## the reaction cyclo[CH(SiI3)CHCHCHCH]* → (Cp)* + SiI3* on Si-terminated Mo3Si(110)
harmonic transition-state theory on rev-vdW-DF2 results
remark: this method missed its lab check on barriers
log10 of the forward rate constant in s⁻¹ (200 °C): 8.5
log10 of the forward rate constant in s⁻¹ (300 °C): 9.2
log10 of the forward rate constant in s⁻¹ (400 °C): 9.8
log10 of the backward rate constant in s⁻¹ (300 °C, per site at unit coverages): 3.6
log10 of the reaction probability per collision from the gas (300 °C): 0.0

## dissociation of adsorbed Ta(C2H4)I4 into adsorbed TaI4 and C2H4 on the Al-terminated Al3Ta(110) surface
harmonic transition-state theory on RPBE//rev-vdW-DF2 results
log10 of the forward rate constant in s⁻¹ (200 °C): 10.3
log10 of the forward rate constant in s⁻¹ (300 °C): 10.7
log10 of the forward rate constant in s⁻¹ (400 °C): 11.1
log10 of the backward rate constant in s⁻¹ (300 °C, per site at unit coverages): 1.3

## *HCO → *CH + *O over Ir(211)
harmonic transition-state theory on r2SCAN+rVV10//rev-vdW-DF2 results
remark: the same calculation in rev-vdW-DF2 missed its lab check on barriers
log10 of the forward rate constant in s⁻¹ (200 °C): 2.6
log10 of the forward rate constant in s⁻¹ (300 °C): 4.3
log10 of the forward rate constant in s⁻¹ (400 °C): 5.5
log10 of the backward rate constant in s⁻¹ (300 °C, per site at unit coverages): 0.1

## CH2OH(ads) → CHOH(ads) + H(ads) on Al-terminated γ-TiAl(110)
harmonic transition-state theory on rev-vdW-DF2 results
remark: this method missed its lab check on barriers
log10 of the forward rate constant in s⁻¹ (200 °C): 5.1
log10 of the forward rate constant in s⁻¹ (300 °C): 6.4
log10 of the forward rate constant in s⁻¹ (400 °C): 7.4
log10 of the backward rate constant in s⁻¹ (300 °C, per site at unit coverages): 4.3

## the reaction Ta(CH3O)3* → Ta(CH3O)2* + CH3O* on N-terminated ε-TaN(10-11)
harmonic transition-state theory on rev-vdW-DF2 results
remark: this method missed its lab check on barriers
log10 of the forward rate constant in s⁻¹ (200 °C): 7.0
log10 of the forward rate constant in s⁻¹ (300 °C): 8.0
log10 of the forward rate constant in s⁻¹ (400 °C): 8.7
log10 of the backward rate constant in s⁻¹ (300 °C, per site at unit coverages): 3.8

## reaction Sc(C2H5)Cp2* + H* → ScCp2* + C2H6* on Al/Sc-terminated Al3Sc(111)
harmonic transition-state theory on optB88-vdW//rev-vdW-DF2 results
remark: the same calculation in rev-vdW-DF2 missed its lab check on barriers
log10 of the forward rate constant in s⁻¹ (200 °C, per site at unit coverages): 3.2
log10 of the forward rate constant in s⁻¹ (300 °C, per site at unit coverages): 5.0
log10 of the forward rate constant in s⁻¹ (400 °C, per site at unit coverages): 6.3
log10 of the backward rate constant in s⁻¹ (300 °C, per site at unit coverages): -0.6

## reaction CH3N* → CH2N* + H* on Si-terminated ZrSi2(021) (axes c < a < b)
harmonic transition-state theory on RPBE//rev-vdW-DF2 results
log10 of the forward rate constant in s⁻¹ (200 °C): 3.4
log10 of the forward rate constant in s⁻¹ (300 °C): 5.0
log10 of the forward rate constant in s⁻¹ (400 °C): 6.1
log10 of the backward rate constant in s⁻¹ (300 °C, per site at unit coverages): 7.5

## loss of one Cl atom from adsorbed AlCl3 to the Al/Ni-terminated NiAl(110) surface, leaving AlCl2* and Cl*
harmonic transition-state theory on RPBE//rev-vdW-DF2 results
log10 of the forward rate constant in s⁻¹ (200 °C): 7.9
log10 of the forward rate constant in s⁻¹ (300 °C): 8.7
log10 of the forward rate constant in s⁻¹ (400 °C): 9.3
log10 of the backward rate constant in s⁻¹ (300 °C, per site at unit coverages): 11.3
log10 of the reaction probability per collision from the gas (300 °C): -1.3

## *CH3C(C)CH3 → *CH3C(C)CH2 + *H over Ru(0001)
harmonic transition-state theory on r2SCAN+rVV10//rev-vdW-DF2 results
remark: the same calculation in rev-vdW-DF2 missed its lab check on barriers
log10 of the forward rate constant in s⁻¹ (200 °C): 6.3
log10 of the forward rate constant in s⁻¹ (300 °C): 7.4
log10 of the forward rate constant in s⁻¹ (400 °C): 8.2
log10 of the backward rate constant in s⁻¹ (300 °C, per site at unit coverages): 3.3

## N(CH3)2* + NH3* → HN(CH3)2* + NH2* on W(110)
harmonic transition-state theory on rev-vdW-DF2 results
remark: this method missed its lab check on barriers
log10 of the forward rate constant in s⁻¹ (200 °C, per site at unit coverages): 5.3
log10 of the forward rate constant in s⁻¹ (300 °C, per site at unit coverages): 6.4
log10 of the forward rate constant in s⁻¹ (400 °C, per site at unit coverages): 7.3
log10 of the backward rate constant in s⁻¹ (300 °C, per site at unit coverages): 6.4

## the reaction SiH2F2* → SiHF2* + H* on Si-terminated tetragonal MoSi2(112)
harmonic transition-state theory on rev-vdW-DF2 results
remark: this method missed its lab check on barriers; the barrier may be too low, as DFT didn't follow the whole path
log10 of the forward rate constant in s⁻¹ (200 °C): 7.4
log10 of the forward rate constant in s⁻¹ (300 °C): 8.0
log10 of the forward rate constant in s⁻¹ (400 °C): 8.5
log10 of the backward rate constant in s⁻¹ (300 °C, per site at unit coverages): 0.0
log10 of the reaction probability per collision from the gas (300 °C): -5.1

## the reaction C6H6* + O* → cyclo[CCHCHCHCHCH]* + OH* on Rh(111)
harmonic transition-state theory on r2SCAN+rVV10//rev-vdW-DF2 results
remark: the same calculation in rev-vdW-DF2 missed its lab check on barriers; the slab's lower magnetic state isn't used
log10 of the forward rate constant in s⁻¹ (200 °C, per site at unit coverages): -4.4
log10 of the forward rate constant in s⁻¹ (300 °C, per site at unit coverages): -1.3
log10 of the forward rate constant in s⁻¹ (400 °C, per site at unit coverages): 1.0
log10 of the backward rate constant in s⁻¹ (300 °C, per site at unit coverages): 5.1

## the reaction CCHCHCHCHC* → CHCHCHC* + CHC* on Mo(110)
harmonic transition-state theory on RPBE//rev-vdW-DF2 results
log10 of the forward rate constant in s⁻¹ (200 °C): 7.6
log10 of the forward rate constant in s⁻¹ (300 °C): 8.6
log10 of the forward rate constant in s⁻¹ (400 °C): 9.3
log10 of the backward rate constant in s⁻¹ (300 °C, per site at unit coverages): -0.2

## the reaction SiClF3* → SiClF2* + F* on Si-terminated NiSi2(111)
harmonic transition-state theory on optB88-vdW//rev-vdW-DF2 results
remark: the same calculation in rev-vdW-DF2 missed its lab check on barriers
log10 of the forward rate constant in s⁻¹ (200 °C): 2.3
log10 of the forward rate constant in s⁻¹ (300 °C): 3.9
log10 of the forward rate constant in s⁻¹ (400 °C): 5.1
log10 of the backward rate constant in s⁻¹ (300 °C, per site at unit coverages): -1.5
log10 of the reaction probability per collision from the gas (300 °C): -9.1

## MoO(NH2)Cl* + H* → MoO(NH2)* + HCl* on the Mo/N-terminated β-Mo2N(001) surface
harmonic transition-state theory on RPBE//rev-vdW-DF2 results
remark: only an estimate, as no saddle converged
log10 of the forward rate constant in s⁻¹ (200 °C, per site at unit coverages): -22.4
log10 of the forward rate constant in s⁻¹ (300 °C, per site at unit coverages): -16.1
log10 of the forward rate constant in s⁻¹ (400 °C, per site at unit coverages): -11.7
log10 of the backward rate constant in s⁻¹ (300 °C, per site at unit coverages): -3.1

## Al(CH3CH(CH2)CH3)2F(ad) → Al(CH3CH(CH2)CH3)F(ad) + CH3CH(CH2)CH3(ad) on RhAl(110) (Al/Rh-terminated)
harmonic transition-state theory on r2SCAN+rVV10//rev-vdW-DF2 results
remark: the same calculation in rev-vdW-DF2 missed its lab check on barriers
log10 of the forward rate constant in s⁻¹ (200 °C): 8.7
log10 of the forward rate constant in s⁻¹ (300 °C): 9.4
log10 of the forward rate constant in s⁻¹ (400 °C): 10.0
log10 of the backward rate constant in s⁻¹ (300 °C, per site at unit coverages): 8.7
log10 of the reaction probability per collision from the gas (300 °C): 0.0